Simulation summary

With HSE06-D3(BJ)//r2SCAN+rVV10, we obtain for the reaction Al* + 3 F* + 3 Hacnac(g) → Al vacancy + Al(acnac)3(g) + 3 HF(g) (acnac = 4-iminopent-2-en-2-olate) at a top Al atom (originally bonded to 3 F and 3 O) on fluorinated α-Al2O3(0001) with 10.2 F/nm² (in a rebuilt form of the surface, 1.37 nm² cell) (remark: r2SCAN+rVV10 missed its lab check on which materials etch; the surface has many rebuilt forms, and lower ones may exist) an overall reaction energy per atom removed of 4.11 eV.
Calculations on the etch reaction SnF4(s) + 3 CF3COOH(g) → SnF(CF3COO)3(g) + 3 HF(g) of solid SnF4 (I4/mmm) with ωB97M-V//r2SCAN+rVV10 (remark: only r2SCAN+rVV10 has a lab check's verdict) yield an overall reaction energy per atom removed of 1.72 eV.
Calculations on the reaction Y* + 3 F* + 2 Si(CH3)3(OCH3)(g) → Y vacancy + YF(OCH3)2(g) + 2 SiF(CH3)3(g) at a top Y atom (originally bonded to 3 O and 3 F) on fluorinated bixbyite Y2O3(111), with 3.1 F per nm² (1.94 nm² cell) with HSE06-D3(BJ)//r2SCAN+rVV10 (remark: r2SCAN+rVV10 missed its lab check on which materials etch) yield an overall reaction energy per atom removed of 8.60 eV.
With RPBE//r2SCAN+rVV10, we obtain for the reaction Ga* + 3 F* + 3 Zn(C2H5)2(g) → Ga(C2H5)3(g) + 3 ZnF(C2H5)(g) at the added Ga atom (originally bonded to 6 F) on GaF3(01-12) with an extra GaF3 formula unit (2.01 nm² cell) (remark: r2SCAN+rVV10 missed its lab check on which materials etch) an overall reaction energy per atom removed of 0.26 eV.
Calculations on the reaction La* + 3 Cl* + 2 HCOOH(g) → La vacancy + LaCl(HCOO)2(g) + 2 HCl(g) at a top La atom (originally bonded to 8 Cl) on LaCl3(10-10) (1.96 nm² cell) with r2SCAN+rVV10 (remark: this method missed its lab check on which materials etch) yield an overall reaction energy per atom removed of 4.58 eV.
With r2SCAN+rVV10, we obtain for the reaction Zr* + 4 F* + 2 CO(g) → Zr vacancy + ZrF4(CO)2(g) at a top Zr atom (originally bonded to 6 F; already out on the surface, 6.4 Å from its lattice site) on F-covered monoclinic ZrO2(-111), 18.0 F atoms/nm² (in a rebuilt form of the surface, 1.33 nm² cell) (remark: not checked against measurements; the surface has many rebuilt forms, and lower ones may exist; the surface is metastable, as it has a lower form) an overall reaction energy per atom removed of 1.91 eV.
With ωB97M-V//r2SCAN+rVV10, we obtain for the reaction Ni* + 2 F* + 2 CH3OH(g) → Ni vacancy + Ni(OCH3)2(g) + 2 HF(g) at a top Ni atom (originally bonded to 5 F) on NiF2(110) (1.20 nm² cell) (remark: r2SCAN+rVV10 missed its lab check on which materials etch) an overall reaction energy per atom removed of 6.12 eV.
Calculations on the reaction Fe* + 2 Cl* + 2 Hhfac(g) → Fe vacancy + Fe(hfac)2(g) + 2 HCl(g) at a top Fe atom (originally bonded to 5 Cl) on FeCl2(10-14) (1.50 nm² cell) with r2SCAN+rVV10 (remark: this method missed its lab check on which materials etch; includes a rearrangement of the surface; the vacancy's form may be peculiar to r2SCAN+rVV10) yield an overall reaction energy per atom removed of 1.46 eV.
Calculations on the reaction Mg* + 2 F* + NH3(g) → Mg vacancy + MgF(NH2)(g) + HF(g) at a top Mg atom (originally bonded to 5 F) on MgF2(110) (1.58 nm² cell) with rev-vdW-DF2//r2SCAN+rVV10 (remark: r2SCAN+rVV10 missed its lab check on which materials etch) yield an overall reaction energy per atom removed of 6.71 eV.
With RPBE//r2SCAN+rVV10, we obtain for the etch reaction SrF2(s) + HI(g) → SrFI(g) + HF(g) of solid SrF2 (Fm-3m) (remark: only r2SCAN+rVV10 has a lab check's verdict) an overall reaction energy per atom removed of 2.91 eV.
With ωB97M-V//r2SCAN+rVV10, we obtain for the reaction Zr* + 4 F* + 3 H2(g) → ZrH3F(g) + 3 HF(g) at the added Zr atom (originally bonded to 6 F) on β-ZrF4(100) with one added ZrF4 unit (1.54 nm² cell) (remark: r2SCAN+rVV10 missed its lab check on which materials etch) an overall reaction energy per atom removed of 8.76 eV.
With HSE06-D3(BJ)//r2SCAN+rVV10, we obtain for the etch reaction NiO(s) + 2 HCl(g) + pyridine(g) → NiCl2(py)(g) + H2O(g) (py = pyridine) of solid NiO (Fm-3m) (remark: only r2SCAN+rVV10 has a lab check's verdict) an overall reaction energy per atom removed of -0.51 eV.
With HSE06-D3(BJ)//r2SCAN+rVV10, we obtain for the reaction Hf* + 4 F* + 2 CO(g) → Hf vacancy + HfF4(CO)2(g) at a top Hf atom (originally bonded to 6 F) on glassy HfOF2 (1.39 nm² cell) (remark: not checked against measurements; one site of one small amorphous model) an overall reaction energy per atom removed of 2.00 eV.
With HSE06-D3(BJ)//r2SCAN+rVV10, we obtain for the reaction Al* + 3 F* + THF(g) → Al vacancy + AlF3(THF)(g) at a top Al atom (originally bonded to 6 F) on α-AlF3(01-12) at its sixfold site (1.92 nm² cell) (remark: not checked against measurements) an overall reaction energy per atom removed of 3.62 eV.
With RPBE//r2SCAN+rVV10, we obtain for the etch reaction CuBr(s) + 2 PMe3(g) → CuBr(PMe3)2(g) of solid CuBr (F-43m) (remark: only r2SCAN+rVV10 has a lab check's verdict) an overall reaction energy per atom removed of -1.18 eV.
With r2SCAN+rVV10, we obtain for the reaction Cu* + HCl(g) + CO(g) → Cu vacancy holding 1 H + CuCl(CO)(g) at a top Cu atom (originally bonded to 1 O) on bare Cu2O(111) (1.24 nm² cell) (remark: not checked against measurements; its electronic state is in doubt) an overall reaction energy per atom removed of -0.68 eV.
Calculations on the reaction In* + 3 F* + 3 iPrOH(g) → In vacancy + In(OiPr)3(g) + 3 HF(g) at a top In atom (originally bonded to 3 O and 3 F) on fluorinated bixbyite In2O3(111) with 3.4 F/nm² (1.78 nm² cell) with ωB97M-V//r2SCAN+rVV10 (remark: r2SCAN+rVV10 missed its lab check on which materials etch) yield an overall reaction energy per atom removed of 7.48 eV.
Calculations on the etch reaction MnCl2(s) + 2 N2H4(g) → MnCl2(N2H4)2(g) of solid MnCl2 (R-3m) with ωB97M-V//r2SCAN+rVV10 (remark: only r2SCAN+rVV10 has a lab check's verdict) yield an overall reaction energy per atom removed of 0.09 eV.
Calculations on the etch reaction CdF2(s) + HI(g) → CdFI(g) + HF(g) of solid CdF2 (Fm-3m) with HSE06-D3(BJ)//r2SCAN+rVV10 (remark: only r2SCAN+rVV10 has a lab check's verdict) yield an overall reaction energy per atom removed of 1.54 eV.
Calculations on the etch reaction PbF2(s) + CO(g) → PbF2(CO)(g) of solid PbF2 (Fm-3m) with RPBE//r2SCAN+rVV10 (remark: only r2SCAN+rVV10 has a lab check's verdict) yield an overall reaction energy per atom removed of 1.35 eV.
With rev-vdW-DF2//r2SCAN+rVV10, we obtain for the reaction Sn* + 4 F* + CO(g) → Sn vacancy + SnF4(CO)(g) at a top Sn atom (originally bonded to 5 O and 1 F) on SnO2(110) (rutile, fluorinated, F coverage 9.3 nm⁻²) (1.29 nm² cell) (remark: not checked against measurements; sensitive to the slab's thickness) an overall reaction energy per atom removed of 4.43 eV.
With r2SCAN+rVV10, we obtain for the reaction Ni* + CH3COOH(g) → Ni(CH3COO)(g) + 0.5 H2(g) at the added Ni atom (originally bonded to 3 Ni) on Ni(111) + adatom (1.30 nm² cell) (remark: not checked against measurements) an overall reaction energy per atom removed of 2.02 eV.
Calculations on the reaction Cu* + 2 Cl* + NH3(g) → Cu vacancy + CuCl(NH2)(g) + HCl(g) at a top Cu atom (originally bonded to 4 Cl) on CuCl2(001) (1.67 nm² cell) with RPBE//r2SCAN+rVV10 (remark: r2SCAN+rVV10 missed its lab check on which materials etch; a lower magnetic state may exist; its electronic state is in doubt) yield an overall reaction energy per atom removed of 1.73 eV.
With RPBE//r2SCAN+rVV10, we obtain for the reaction Hf* + 4 Cl* + NH3(g) → Hf vacancy + HfCl3(NH2)(g) + HCl(g) at a top Hf atom (originally bonded to 4 O and 3 Cl) on chlorinated monoclinic HfO2(-111) surface at a Cl coverage of 9.2 nm⁻² (1.31 nm² cell) (remark: r2SCAN+rVV10 missed its lab check on which materials etch; includes the strain of a crowded layer; may include a rearrangement of the surface) an overall reaction energy per atom removed of -1.54 eV.